First-principles data

The neutral N vacancy (V<sub>N</sub>) in Ti<sub>4</sub>AlSiN<sub>2</sub> (No. 187) (32-atom cell) was studied in HSE06, where its density of states within about 0.4 eV of the Fermi level equals 0.383 states/eV per atom.
Within LDA, Ru at the In position (Ru<sub>In</sub>) (6-fold site) in In<sub>3</sub>S<sub>4</sub> (No. 141) (1 in 12) is found to have a density of states within about 0.4 eV of the Fermi level of 0.149 states/eV per atom.
Within HSE06, HfNbSn (No. 139) is found to have a calculated band gap of 0.00 eV.
A neutral Ge vacancy (site 2 of 3) in Sn4Ge3Si5 (Pm) (24-atom cell) was studied in r2SCAN, where its calculated gap between filled and empty levels equals 0.000 eV.
Within MACE-MPA-0 (machine-learned potential), Sc6RuCo (I4/mmm) is found to have a formation energy of -0.22 eV per atom.
Within optB88-vdW, Nb<sub>2</sub>VNi (No. 40) is found to have a density of states within about 0.4 eV of the Fermi level of 1.265 states/eV per atom.
The (100) surface of BaMnFeAs<sub>2</sub> (No. 119) (5.9 Å film) was studied in PBEsol, where its work function equals 3.20 eV.
Within PBEsol, the (0001) surface of PuCl<sub>3</sub> (No. 176) (4.2 Å film) is found to have a surface energy of 0.09 J/m².
Ru7B3 (P63mc) was studied in HSE06, where its density of states within about 0.4 eV of the Fermi level equals 0.576 states/eV per atom.
The neutral Pd vacancy (V<sub>Pd</sub>) (next to 6 Ag and 6 Pd) in Pd<sub>5</sub>Ag<sub>4</sub> (No. 139) (27-atom cell, Ag-rich) was studied in PET-OMat-S (machine-learned potential), where its formation energy equals 0.99 eV.
Within r2SCAN+D3(BJ), a nanosheet of Zr<sub>3</sub>TiTe<sub>8</sub> (No. 166) (1 layer) is found to have a calculated band gap of 0.00 eV.
Within r2SCAN, I substituting for Se in HfSe (I41md) (1 in 18) is found to have a lattice constant a of 3.569 Å, a lattice constant c of 12.30 Å, a mean distance from the doped site to its 6 nearest neighbours of 2.822 Å and a change in volume per atom of 1.208 %.
YHf<sub>2</sub>Zr<sub>3</sub>N<sub>6</sub> (No. 12) was studied in r2SCAN, where its lattice constant a equals 14.21 Å, its lattice constant b equals 3.254 Å, its lattice constant c equals 6.535 Å, its density equals 9.077 g/cm³, its mean distance to the nearest neighbour equals 2.265 Å and its β of the conventional cell equals 103.3 °.
Within HSE06, BaRa2Al3Si3H3 (R3) is found to have a density of 4.803 g/cm³, a mean distance to the nearest neighbour of 2.150 Å, a lattice constant a of 7.512 Å, a lattice constant c of 16.08 Å, a mean distance from Ra to its 3 nearest neighbours of 2.641 Å and a mean distance from Ba to its 3 nearest neighbours of 2.565 Å.
CaSnS<sub>2</sub> (No. 129) was studied in HSE06, where its lattice constant a equals 4.075 Å and its lattice constant c equals 11.62 Å.
Within PBEsol, ThCuAsO (P4/nmm) is found to have a bulk modulus of 140 GPa.